First-principles data

HgZn4SeTe4 (Cm), at 4.5 GPa by GGA-PBEsol → electron effective mass m* 0.07 mₑ
Cs2SCl2Br4 (I4/mmm, #139) by GGA-PBEsol → electron effective mass m* 0.44 mₑ
Nb2Co2GaBi (I-42d) by HSE12s → electron effective mass m* 0.80 mₑ
MgPbSe2 (I-42d, #122) by HSE → electron effective mass m* 0.46 mₑ
HfO2 (Pca21), -2.25% uniaxial strain along [001], other dimensions held by HLE16 → electron effective mass m* 1.56 mₑ
LaYSn2Sb2O12 (P31m, #157), (0001) in-plane biaxial strain of +2.25% by r²SCAN → electron effective mass m* 0.51 mₑ
C2H7N3O2 (P-1, #2) by optB86b-vdW → electron effective mass m* 3.26 mₑ
NaCP (Cm, #8), under 0.5 GPa by GGA-PBEsol → electron effective mass m* 0.45 mₑ
HfCSi2O8 (P3, #143) by GGA-PBEsol → electron effective mass m* 0.65 mₑ
BeP2 (P21/c, #14), under 5 GPa by GAM (remark: doubtful) → electron effective mass m* 0.45 mₑ
C2H4N2Se2 (P21/c, #14), under 0.5 GPa by r²SCAN+D3(BJ) → electron effective mass m* 1.19 mₑ
CaFe2O4-type CaGa2O4 by r²SCAN → electron effective mass m* 0.32 mₑ
C24H20Si (P-421c, #114), (110) in-plane biaxial strain of +1% by r²SCAN+D3(BJ) (remark: doubtful: the cell isn't fully relaxed) → electron effective mass m* 1.93 mₑ
B7N3Sb2As2 (P1, #1) by GGA-PBEsol (remark: doubtful) → electron effective mass m* 0.39 mₑ
KFeAlH6 (P312, #149) by TASK → electron effective mass m* 1.45 mₑ
C4H12CuN2O4 (P21/c), at 2 GPa by PBEsol+D3(BJ) → electron effective mass m* 3.98 mₑ